Al5Mo (space group R-3c), Al on Mo's site
functional: r2SCAN + dilute-defect thermodynamics
remark: not checked against measurements
effective formation energy at low temperature (stoichiometric crystal): 0.95 eV

RP-phase Ca3Hf2O7, (001) film at +2% biaxial strain, space group Cmc21
functional: r2SCAN+rVV10
remark: not checked against measurements
share of O in the valence band edge: 0.94
share of Hf in the conduction band edge: 0.79
share of Ca in the conduction band edge: 0.15
share of O in the conduction band edge: 0.06

oxygen interstitial defect in a-In-Zn-O, In/Zn = 1/1, at a site where it rests at charge 0 as a peroxide ion, with O bonded to Zn at 1.99 Å, Zn at 2.16 Å, In at 2.21 Å, and O bonded to Zn at 2.12 Å, Zn at 2.19 Å, In at 2.30 Å, Fermi level at the conduction band minimum, against ½O2
functional: DD-PBE0
remark: a learned potential made the glass; not checked against measurements, and a related check on crystals missed; a single hole may be bound too weakly; one site in one model
formation energy (charge -1): 0.39 eV

α-GaN, Si dopant on a Ga site (Si_Ga), charge state +1
functional: hybrid DFT (HSE06)
distance from Si to N (the 4 nearest N): 1.79 Å
stretching force constant between Si and N (the 4 nearest N): 11.1 eV/Å²

bare NiSi(010), in the setting Pnma, whose b is the shortest axis, surface Si atom (bonded to 4 Ni and Si, and to Cl of the adsorbate; 0.1 Å above the adsorbate-free surface's top heavy atom) beside reacted GaCl3 (split into Cl2Ga (on Ni and Si) and Cl (on Si)), coverage 0.89 per nm²
functional: r2SCAN+rVV10
remark: the thin slab distorts; the surface is metastable, as it has a lower form; other products may be lower
shortest bond length Si-Ni: 2.26 Å
longest bond length Si-Ni: 2.44 Å
bond length Si-Si: 2.49 Å
bond length Si-Cl (to the adsorbate): 2.08 Å

MoOF3⁻ + F dissociation channel of electron attachment to an isolated MoOF4 molecule
functional: B2GP-PLYP-D3(BJ)//ωB97X-D3(BJ)
remark: not checked against measurements
thermochemical threshold energy at 0 K: 2.25 eV

O vacancy near the amorphous Al2O3/amorphous InGa3Zn2O8 interface, 1.1 Å into the amorphous InGa3Zn2O8 from interface 1, total charge 0, reaction: the O vacancy + H2 → 2 H on its cations
functional: HSE06 + transition-state theory with a kT/h prefactor
remark: one path at one site in one model; not checked against measurements
log10 of the zero-point-corrected forward rate per second (at 125 °C): 5.7
log10 of the zero-point-corrected forward rate per second (at 400 °C): 8.9
log10 of the zero-point-corrected reverse rate per second (at 125 °C): -6.5
log10 of the zero-point-corrected reverse rate per second (at 400 °C): 1.7

additional In atom in porous low-k organosilicate (SiCOH) containing two CH3 groups for every three Si, q = +1, midgap Fermi level, mean over the most stable site in each supercell
functional: PBEsol on r2SCAN geometries
remark: not checked against measurements; the glass is a bond-switching model
solution energy (against bulk In): 1.06 eV
solution energy (against a free In atom): -1.66 eV

orthorhombic ReAl6 (space group Cmcm, no. 63), Re-on-Al antisite (Re_Al), aluminum site at Wyckoff position 8e
functional: PBEsol + dilute-defect thermodynamics
remark: not checked against measurements
effective formation energy at low temperature (stoichiometric crystal): 2.21 eV

α-cristobalite SiO2(101) with 4.9 single silanols per nm², O atom (bonded to C and Al; accepting an H bond from O; one of 2 alike) of intact adsorbed Al(OiPr)3, coverage 0.61 per nm²
functional: HSE06 ΔSCF on r2SCAN+rVV10 geometries
remark: not checked against measurements
core-level O 1s binding-energy shift (relative to O bonded to C and Al in gaseous Al(OiPr)3): -0.42 eV

gas-phase ion-pair formation e⁻ + HfMeF3 → HfF3⁺ + CH3⁻ + e⁻
functional: PBE0-D3(BJ)//ωB97X-D3(BJ)
remark: not checked against measurements
thermochemical threshold energy at 0 K: 11.49 eV

cubic Ir (space group Fm-3m, no. 225), [100] tensile deformation with full transverse and shear relaxation
functional: DFT (r2SCAN)
distance between the Ir-Ir neighbours that the load stretches most (at 0% tensile strain): 2.718 Å
distance between the Ir-Ir neighbours that the load stretches most (at 1% tensile strain): 2.728 Å
distance between the Ir-Ir neighbours that the load stretches most (at 2.5% tensile strain): 2.743 Å
distance between the Ir-Ir neighbours that the load stretches most (at 5% tensile strain): 2.770 Å
distance between the Ir-Ir neighbours that the load stretches most (at 7.5% tensile strain): 2.799 Å
distance between the Ir-Ir neighbours that the load stretches most (at 10% tensile strain): 2.828 Å

atomic chlorine adsorbed on the Si-terminated (112) surface of tetragonal MoSi2 with 16.9 preadsorbed silicon atoms per nm², 1.24 nm² surface supercell
functional: rev-vdW-DF2
remark: the surface itself rearranges; the layer rearranges into a lower form than its reference; the layer has a lower arrangement that the search missed
shortest bond from adsorbate Cl to surface Si: 2.10 Å

the gas-phase reaction BH2(NEt2) → BH2 + NEt2
functional: a collision-limit estimate on r2SCAN-D4//PBE0-D3(BJ)
remark: not checked against measurements
log10 of an upper bound on the high-pressure rate constant in s⁻¹ (200 °C): -37.6
log10 of an upper bound on the high-pressure rate constant in s⁻¹ (300 °C): -27.7
log10 of an upper bound on the high-pressure rate constant in s⁻¹ (400 °C): -20.7

*RhCl3 + *H → *RhCl2 + *HCl on the mixed Al/Rh-terminated RhAl(110) surface
functional: harmonic transition-state theory on RPBE//rev-vdW-DF2
remark: only an estimate, as no saddle converged
log10 of the forward rate constant in s⁻¹ (200 °C, per site at unit coverages): 8.9
log10 of the forward rate constant in s⁻¹ (300 °C, per site at unit coverages): 9.7
log10 of the forward rate constant in s⁻¹ (400 °C, per site at unit coverages): 10.2
log10 of the backward rate constant in s⁻¹ (300 °C, per site at unit coverages): 10.2

diamond cubic Si (space group Fd-3m), Ge on Si's site next to interstitial H, charge 0, spin 1/2, about C3v symmetry, nucleus: Si with 4 Si at 2.36 Å, 4.46 Å from the atom with the most spin, mean of 3 alike
functional: DD-PBE0 on HSE06 geometries
remark: this charge is never the stable one; probably depends on the cell's size; the isotropic part lacks core polarization
isotropic ²⁹Si hyperfine coupling a: -9.69 MHz
axial ²⁹Si hyperfine coupling b (A∥ = a + 2b): -0.26 MHz